First-principles data

Q: What does r2SCAN give for monoclinic Sc2BiSbS4 (space group C2, No. 5) (remark: doubtful: the cell and its end members may not have kept one structure)?
A: The ΔE_mix vs. C2/c ScBiS2 and C2/c ScSbS2 is -1.151 meV/atom.